At the PBEsol0+SOC level, AlGa3SnSb2Te in No. 8 shows a mixing energy relative to Ga4SnSb2Te and Al4SnSb2Te in the I-42m structure of 1.336 meV atom⁻¹.